DFT results

When MgAu(100) on triclinic HfZrO4(001) [baddeleyite (001)] is calculated with r²SCAN+rVV10, the shortest film–substrate distance is 1.97 Å and the interface dipole is -0.248 eV.
When YGa2(11-20) on cubic C(110) is calculated with r²SCAN+rVV10, the shortest film–substrate distance is 2.04 Å.